DFT results

LuMn4CuBe9As10 (Cm) was studied in HSE06 hybrid DFT, where its calculated energy band gap equals 0.69 eV.
triclinic Li2Cd3SiTe3S3 (No. 1) was studied in r2SCAN meta-GGA, where its volume equals 26.1 Å3/atom.
Within r2SCAN+rVV10, trigonal RbLiNb2Se4 (No. 164) is found to have a bulk modulus of 70 GPa.
Within r2SCAN+rVV10, monoclinic Bi2O4F (No. 15) is found to have a minimum ħω_p over polarizations of 1.81 eV, an intermediate-to-maximum principal plasma frequency ratio of 0.66, a solar absorption efficiency of a flat surface of 72 %, a T_vis (daylight, 200 nm thick film) of 9 %, a quasi-static Q_LSPR (−ε1/ε2) at 555 nm of 0.00 and a power reflection coefficient at 555 nm of 17 %.
hexagonal KNa3C18F2 (No. 191) was studied in r2SCAN meta-GGA, where its volume equals 11.2 Å3/atom.
Within r2SCAN meta-GGA, double perovskite bismuth iron chromium oxide is found to have a maximum local magnetic moment of 3.82 μ_B, a saturation magnetic polarisation Js of 0.19 T and an energy of the lowest non-ferromagnetic order relative to the ferromagnetic state of -58 meV per magnetic atom.
tetragonal InIrS3 (No. 141) was studied in r2SCAN+rVV10, where its density ρ equals 6.47 g/cm^3, its E_hull (compound itself excluded from the hull) equals 34 meV atom⁻¹ and its cohesive energy Ec equals 4.48 eV atom⁻¹.
tetragonal Dy2NiCu3Si4 (No. 115) was studied in r2SCAN meta-GGA, where its modulus of rigidity equals 79 GPa and its modulus of elasticity in tension equals 199 GPa.